Calculated properties

Q: What does r²SCAN give for Na:ZrO2 in the antipolar Pbca phase, 6.25 cation% Na, with compensating V_O on 4.69% of O sites (zero external stress, random alloy modelled by one Zr30Na2O61 SQS) (remark: not checked against measurements)?
A: The min(a_pc, b_pc, c_pc) is 5.046 angstrom, the intermediate-length cell edge in the pseudocubic setting is 5.148 angstrom and the maximum pseudocubic lattice parameter is 5.260 angstrom.

Q: What does PBEsol ΔSCF on HSE06 geometries give for an O atom (bonded to 1 Al at 1.86 Å and 2 Ge at 1.91 to 1.93 Å; 4.2 Å from the defect's centre; 0.6 Å into the amorphous Al2O3 from the interface) at a Ge dangling bond (backed by three Ge) with N in place of the Ge (charge -2; 1.2 Å into the Ge from the interface) in a stack of Al2O3 on Ge(001) (remark: atoms' shifts narrowly missed their lab check; one small model of the interface)?
A: The change in the same atom's O 1s binding energy on introducing the defect is -0.29 eV, the O 1s initial-state shift referenced to the same atom without the defect is -0.30 eV and the final-state contribution to the O 1s core-level shift relative to the same atom without the defect is 0.01 eV.

Task: estimate the HISS result for a substitutional Cr impurity at the Ti site (Cr_Ti) in anatase (titanium(IV) oxide) (total magnetic moment 2 μB for q = 0 and 3 μB for q = -1) (remark: the carrier changes its orbital on the way; the host also self-traps holes; from an extrapolated curve; such barriers missed their lab check, and real ones can be far lower).
Answer: classical hole capture barrier at charge -1 from the configuration coordinate diagram 0.15 eV

Q: What does DD-r2SCAN give for a H–W defect pair (H_i–W_Hf) in ordered Hf0.5Zr0.5O2 (No. 7) (total spin moment of 2 μB in the +1 charge state and 1 μB in the 0 charge state, with a metastable structure in the +1 charge state) (remark: a lower electronic state was found; from an extrapolated curve; such values missed their lab check)?
A: The Franck–Condon shift d_FC in charge state 0, from the geometry of charge state +1 is 2.24 eV.

Task: estimate the DD-PBE0 on HSE06 geometries result for a substitutional P impurity at the Si site (P_Si) in zirconium(IV) silicate (No. 141) (charge 0, spin 1/2, about Cs symmetry, nucleus: Zr with 8 O at 2.19 to 2.33 Å, with the most spin) (remark: hardly checked against measurements for such a metal; this charge is never the stable one; much of the isotropic part may be the PAW potential's error; the isotropic part is numerically unsure by about 3 MHz; the orbital term is left out, and may be large; the isotropic part lacks core polarization).
Answer: ⁹¹Zr Fermi contact term A_iso 182 MHz

Task: estimate the RPBE result for MgAl2O4 (Fd-3m) (spinel structure, in tension along [100], other stresses relaxed).
Answer: σ_true (tension, ε = 1%) 1.49 GPa, σ_true (tension, ε = 2.5%) 3.77 GPa, σ_true (tension, ε = 5%) 7.49 GPa, σ_true (tension, ε = 7.5%) 11.0 GPa, σ_true (tension, ε = 10%) 14.0 GPa and σ_true (tension, ε = 12.5%) 16.4 GPa

Task: estimate the r2SCAN+rVV10 result for one C atom on free-standing monolayer 1H-MoS2 with one S vacancy in the upper face (where it lands from above).
Answer: height h relative to the sheet's mid-plane (positive above) 0.82 angstrom, partial charge on C (Bader) -0.85 e, local moment of C in the PAW sphere 0.00 μ_B, shortest distance between the guest C and the Mo atoms of the sheet 2.02 angstrom, greatest distance by which a membrane atom is displaced 0.06 angstrom and total m_spin 0.00 μ_B

Q: What does r²SCAN give for an O atom (neighbours Ga at 1.85 Å (which has 4 O), In at 2.24 Å (5 O), In at 2.34 Å (5 O), In at 2.54 Å (6 O); 2.3 Å from the defect) at an O vacancy holding one H (charge +1; as H on metal; the missing O was bonded to 2 In and 2 Ga; nearest metals Ga at 1.8 Å, In at 2.2 Å, Ga at 2.3 Å, In at 2.4 Å and Ga at 3.4 Å) in amorphous ternary oxide containing indium and gallium in a mole ratio of 2 to 1 (remark: not checked against measurements; a learned potential made the glass; the structure isn't a minimum in HSE06; without the cell's charged background, about 0.2 eV higher per unit of positive charge; with the core hole its sign may differ)?
A: The initial-state ΔBE(O 1s) vs. the O mean in the defect-free film is 0.47 eV and the initial-state O 1s core-level binding energy shift relative to the same atom in the defect-free structure is 0.81 eV.

Task: estimate the rev-vdW-DF2 result for the ML WSe2/ML In2S3 vdW heterostructure (In2S3 in the polar α-In2Se3 phase) (WSe2 (2×2) rotated 30° on the six-coordinate face of the polar monolayer (√3×√3), the latter strained to match and polarized away from the interface) (remark: not checked against measurements; rough, as the gap is nearly or fully closed; a negative gap means that bands overlap).
Answer: computed band-gap energy 0.00 eV

Q: What does BEEF-vdW on rev-vdW-DF2 geometries give for an ordered monolayer of the carboxylic acid C7H6O2 (R-COOH → RCOO* + H*, R = phenyl, H* on a surface anion) on unfunctionalized MgO(100) (packing density 3.79 molecules/nm², 2 per supercell) (remark: this kind of calculation missed its lab check; such changes were mostly too negative)?
A: The surface-dipole contribution to the work function change on coating (vacuum-level step, no band bending) is 0.42 eV.

Q: What does HSE06 on r2SCAN geometries give for an O atom (neighbours Zn at 1.94 Å (which has 4 O), Ga at 1.98 Å (6 O), Zn at 2.07 Å (5 O), Ga at 2.11 Å (5 O); 2.52 Å from the defect) at interstitial H (charge -1; as H on metal; nearest metals Ga at 1.6 Å, Zn at 2.1 Å, Ga at 2.9 Å, Zn at 3.0 Å and Zn at 3.3 Å) in amorphous Ga-Zn oxide (Ga:Zn = 1:1) (remark: such values missed their lab check; a learned potential made the glass; usually not the lowest form at this charge)?
A: The C_Q(¹⁷O) is 2.60 MHz and the EFG asymmetry parameter η is 0.28.

Q: What does B3LYP-D4/C-PCM with no outer waters give for aqueous [La(HO2)2(OH)(H2O)3] (roughly dodecahedral, singlet, ligand bound by 2 O and 2 OH, protonated at coordinated O ×2; ligand, in any protonation state: peroxide)?
A: The highest ν_harm is 3836 cm-1.

Task: estimate the r²SCAN result for an extra Ni atom in amorphous SiO2 with one OH group to six Si (Fermi level at mid-gap) (remark: not checked against measurements; the glass is a bond-switching model).
Answer: q of the most stable charge state 1 e

Task: estimate the r2SCAN+rVV10 result for the reaction O-InEt2* + H2O → O-InEt(OH)* + C2H6 (co-reactant's ligand exchange; following O-H* + InEt3 → O-InEt2* + C2H6; the grafted In is bonded to one O and one OH of the surface) on hydroxylated wurtzite ZnO(0001), with 5.6 bridging OH per nm² (1.08 nm² cell) (remark: the polar slab has an unscreened field; the saddle covers only a later part of the step).
Answer: lower bound on the magnitude of the imaginary frequency at the transition state 1152 cm-1

Task: estimate the B3LYP-D4/C-PCM result for the second transition state in the aqueous cleavage of the Si-O bond of Si(OH)3-OH by HF2⁻ (4 further explicit waters, etchant at 1 mol/L, associative path; at this point: H transfer).
Answer: Si–O distance to the leaving group 1.828 angstrom and magnitude of the unstable-mode frequency 91 cm-1

Q: What does RPBE at r2SCAN's lattice give for a N–B defect pair (N_C–B_C) in carbon (No. 227) (defect charge -1, Cs point symmetry)?
A: The mean separation of the defect's nitrogen atom from 2 neighbouring carbon atoms is 1.455 angstrom and the boron–nitrogen bond distance in the defect center is 1.519 angstrom.

Q: What does RPBE-D3//r2SCAN+rVV10 give for O2 on an initially clean (100) surface of NiO (molecular adsorbate, areal density 0.73 nm⁻²) (remark: not checked against measurements; no Hubbard U)?
A: The adsorption energy, negative when adsorption is favourable is -0.44 eV.

Q: What does HSE give for a vacancy–Nb defect pair (Vac_O–Nb_Zr) in m-zirconium(IV) oxide (most stable configuration of each charge state) (remark: not checked against measurements)?
A: The relaxation volume ΔV_rel of the 0 charge state is -3.2 Å³.

Task: estimate the r2SCAN+rVV10 result for a zero-bias MIM junction of FE Hf0.5Zr0.5O2(001) (Pca2_1) with Mo(110) on both sides (8 cation planes thick, ordered alloy, bcc Mo strained to fit the film, abrupt single-domain model, polarization counted from cubic fluorite, polarized from bottom to top, one added O atom between cation planes 7 and 8 from the bottom, one per 79 Å², neutral cell, planes counted from the interface the polarization points away from) (remark: not checked against measurements; the defect may be spread over several sites).
Answer: energy shift of the bands in cation layer 1 upon defect formation (E_F set to zero) 0.05 eV, energy shift of the bands in cation layer 2 upon defect formation (E_F set to zero) 0.12 eV, energy shift of the bands in cation layer 3 upon defect formation (E_F set to zero) 0.18 eV, energy shift of the bands in cation layer 4 upon defect formation (E_F set to zero) 0.24 eV, energy shift of the bands in cation layer 5 upon defect formation (E_F set to zero) 0.29 eV and energy shift of the bands in cation layer 6 upon defect formation (E_F set to zero) 0.30 eV

Q: What does ωB97X-D3(BJ) give for the initial complex formed between Sn(OH)2Cl2 and H2O in the gas phase before protolytic cleavage to Sn(OH)3Cl and HCl (S = 0)?
A: The r_Sn–Cl (bond cleaved in the reaction) is 2.29 angstrom, the Mayer bond order of the reaction's scissile Sn–Cl bond is 1.03, the r_H–O (bond cleaved in the reaction) is 0.97 angstrom, the Mayer bond order of the reaction's scissile H–O bond is 0.95, the Sn-O bond distance (bond that forms during the reaction) is 2.33 angstrom and the MBO of the Sn–O bond that forms in the reaction is 0.41.

Task: estimate the r2SCAN+rVV10//rev-vdW-DF2 result for the reaction BHN(C(CH3)(NCH3))(CH3)* → Me-amd* + BH* on Ru(10-11) (Me-amd: N,N'-dimethylacetamidinate) (remark: the same calculation in rev-vdW-DF2 missed its lab check).
Answer: energy barrier for the surface reaction from the adsorbed initial state 1.09 eV

Q: What does PBEsol ΔSCF on r2SCAN+rVV10 geometries give for a surface Hf atom (bonded to 5 F and 3 O; 2.0 Å below the adsorbate-free surface's top heavy atom) beside intact adsorbed SiMe3(OMe) on fluorinated monoclinic HfO2(-111), with 18.3 F per nm² (coverage 0.76 per nm²) (remark: its lab check passed, but had no case like this; the surface is metastable, as it has a lower form; a bond of the surface opens; less sure for a transition metal in a compound)?
A: The Hf 4f7/2 relative binding energy (substrate line set to zero) is 0.73 eV.

Task: estimate the r²SCAN result for an In atom (bonded to 6 O; 2.71 Å from the defect) at interstitial H (charge +1; as a hydroxyl; nearest metals In at 2.7 Å, In at 2.7 Å, In at 2.7 Å, In at 3.2 Å and In at 3.2 Å) in amorphous phase of In-Ga-Zn-O with 10:1:1 cation stoichiometry (remark: not checked against measurements; a learned potential made the glass; the structure isn't a minimum in HSE06; without the cell's charged background, about 0.2 eV higher per unit of positive charge; with the core hole its sign may differ).
Answer: initial-state ΔBE(In 1s) vs. the In mean in the defect-free film -0.28 eV and initial-state In 1s core-level binding energy shift relative to the same atom in the defect-free structure 0.28 eV

Task: estimate the rev-vdW-DF2 result for Mo substituting for W in an isolated 2H-WSe2 monolayer biaxially stretched by 4% (remark: a lower bound, as the guest's own compounds aren't counted; not checked against measurements).
Answer: energy of formation when neutral, tungsten-rich, taking molybdenum from its bcc crystal -0.40 eV and energy of formation when neutral, selenium-rich, taking molybdenum from its bcc crystal -1.75 eV